Calculated properties

monoclinic ZrO2 (P21/c), Mg on Zr's site next to Ti on Zr's site, charge -1, spin 1/2, about C1 symmetry, nucleus: Zr with 7 O at 2.03 to 2.26 Å, 2.21 Å from the atom with the most spin by r2SCAN on HSE06 geometries (remark: this charge is never the stable one; the isotropic part lacks core polarization; in a test radical the isotropic part was over 25% off the all-electron value) => axial hyperfine parameter b of ⁹¹Zr (defined by A∥ = a + 2b) 0.56 MHz
ordered Hf0.5Zr0.5O2 (Pc), Cr substituting for Hf (Cr_Hf), polar orthorhombic phase, Hf and Zr in alternate (001) planes, charge -1, spin 3/2, about C1 symmetry, nucleus: Zr with 7 O at 2.04 to 2.27 Å, 3.36 Å from the atom with the most spin by PBEsol on HSE06 geometries (remark: hardly checked against measurements for such a metal; the isotropic part lacks core polarization) => axial hyperfine parameter b of ⁹¹Zr (defined by A∥ = a + 2b) -0.31 MHz